Q: What does PET-OMat-S (machine-learned potential) give for CdGeNBi (P3m1)?
A: The lowest optical phonon at the zone centre (negative if imaginary) is 53.10 cm⁻¹.

Q: What does r2SCAN meta-GGA give for Ga1 Hg1 In1 Te4 (#82) ((001)-plane biaxial strain: +1.5%)?
A: The lowest optical phonon at the zone centre (negative if imaginary) is 38.77 cm⁻¹.

Task: estimate the PET-OMAD-S (machine-learned potential) result for As5 Ga1 Sb4 (#8).
Answer: lowest optical phonon at the zone centre (negative if imaginary) 27.35 cm⁻¹

Task: estimate the PET-OMat-S (machine-learned potential) result for Ag2In3 (P-3m1).
Answer: lowest optical phonon at the zone centre (negative if imaginary) 48.42 cm⁻¹

Task: estimate the GFN1-xTB (tight binding) result for Mo3 Nb1 Se8 (#25) (remark: doubtful: it relaxed to a cell whose proportions differ from the given one's by over 8%).
Answer: lowest optical phonon at the zone centre (negative if imaginary) 11.90 cm⁻¹

Q: What does PBE+D3(BJ) give for spinel Mg₂SiO₄?
A: The lowest optical phonon at the zone centre (negative if imaginary) is 209.1 cm⁻¹.

Task: estimate the SevenNet-0 (machine-learned potential) result for Ag5NiSn2 (Pm).
Answer: lowest optical phonon at the zone centre (negative if imaginary) 51.41 cm⁻¹

Task: estimate the PET-OMat-S (machine-learned potential) result for Al10 Nb1 Ti1 (#149).
Answer: lowest optical phonon at the zone centre (negative if imaginary) 137.7 cm⁻¹

Task: estimate the r2SCAN meta-GGA result for B2 Co3 Zr1 (#191) (+2% uniaxial deformation along [11-20], cell otherwise fixed).
Answer: lowest optical phonon at the zone centre (negative if imaginary) 146.5 cm⁻¹

Task: estimate the MACE-MPA-0 (machine-learned potential) result for Mn2Ni3Zn (P4/mmm).
Answer: lowest optical phonon at the zone centre (negative if imaginary) 69.51 cm⁻¹

Q: What does MACE-MPA-0 (machine-learned potential) give for CuSbS2O8 (Pm)?
A: The lowest optical phonon at the zone centre (negative if imaginary) is 66.41 cm⁻¹.

Q: What does WC give for N2 Sc1 Y1 (#123)?
A: The lowest optical phonon at the zone centre (negative if imaginary) is -172.5 cm⁻¹.

Task: estimate the PET-OMat-S (machine-learned potential) result for O6 Pb2 Ti1 V1 (#123).
Answer: lowest optical phonon at the zone centre (negative if imaginary) -164.3 cm⁻¹

Task: estimate the DFT (PBE) result for As1 In2 Sb1 (#115) (at 4.5 GPa).
Answer: lowest optical phonon at the zone centre (negative if imaginary) 27.19 cm⁻¹

Task: estimate the DFT (PBE) result for TiO2 (P42/nmc) (on the lattice of HfO2).
Answer: lowest optical phonon at the zone centre (negative if imaginary) -135.6 cm⁻¹

Task: estimate the PET-MAD-S 1.6 (machine-learned potential) result for TaWPt2Te8 (P2/m).
Answer: lowest optical phonon at the zone centre (negative if imaginary) -75.27 cm⁻¹